single interstitial Be atom in a-Ta50N32O18, initially placed in the largest voids and relaxed, averaged over sites / DFT-r2SCAN (remark: a learned potential made the glass) / magnetic moment of Be at the saddle point of the jump with the lowest migration barrier: 0 Bohr magnetons / nearest-neighbour distance of Be at the saddle point of the lowest-barrier hop: 1.55 Å